Calculated properties

* lanthanum scandate (space group P3m1): DFT (PBEsol) effective mass of electrons 1.01 m₀
* Pd6Ni (space group C2/m): DFT (r2SCAN) D<sub>calc</sub> 11.41 g/cm^3, mean NN distance 2.691 angstrom, cell parameter a 8.636 angstrom, b-axis length 3.891 angstrom, lattice constant c 6.093 angstrom, conventional unit-cell parameter β 97.64 degrees
* InAl<sub>3</sub>AsSb<sub>3</sub> (space group Amm2): TM onset energy of strong light absorption (abs. coeff. 10/μm) 2.015 eV, R(589 nm) 39.98 %, refractive index at 589 nm 4.352, k (589 nm) 0.600, refractive index at 193 nm 0.804, k (193 nm) 2.229
* Fe3Ir2Ni5 (space group P3m1), +1.5% uniaxial strain along [0001]: PET-OMat-S (machine-learned potential) energy difference ΔE with respect to the unstrained lattice 2.347 meV atom⁻¹, tension-positive uniaxial stress 4.144 GPa
* U<sub>2</sub>RuGa<sub>8</sub> (space group P4/mmm): DFT-LDA (remark: not the ground state) density of states N(E) averaged over approximately E<sub>F</sub> ± 0.4 eV 1.207 states/eV per atom, electron spin polarization in an energy window around E<sub>F</sub> 17.43 %
* Hf<sub>3</sub>TiBi<sub>2</sub>As<sub>2</sub> (space group P-3m1), ordered, space group P-3m1, 0% unlike pairs: r2SCAN+SOC (remark: doubtful: it includes the strain energy of another functional's geometry) ΔH<sub>f</sub> -0.7 eV/atom
* ScV<sub>2</sub>Ga<sub>4</sub> (space group I4/mmm): HSEsol single-crystal elastic constant C33 289.3 GPa, single-crystal elastic constant C44 88.60 GPa, polycrystalline Poisson's ratio ν (Hill average) 0.224, longitudinal acoustic velocity (polycrystalline average) 6.330 km s⁻¹, transverse wave speed c<sub>T</sub> in a polycrystalline solid 3.776 km s⁻¹, Debye temperature from elastic constants 506.0 K
* IrNiAg2Al6 (space group Amm2): BEEF-vdW (remark: doubtful: it includes the strain energy of another functional's geometry) ΔH<sub>f</sub> -0.3 eV/atom
* Au<sub>2</sub>HgSiSe<sub>4</sub> (space group Pmn2<sub>1</sub>): DFT (PBEsol) (remark: doubtful) harmonic mean of the directional hole effective masses 0.646 m₀
* Ni<sub>3</sub>PdPt<sub>4</sub>Sn<sub>4</sub> (space group Cm): DFT (PBEsol) V/N 16 A^3/atom
* PbMn<sub>2</sub>F<sub>6</sub> (space group P-31m), same cell size and shape as PbCo<sub>2</sub>F<sub>6</sub>: MS-PBEl (remark: doubtful) harmonic mean of the directional hole effective masses 2.984 m₀
* copper(II) tantalate (space group Cmmm): DFT (r2SCAN) magnetic moment per atom 0.1 μ_B/atom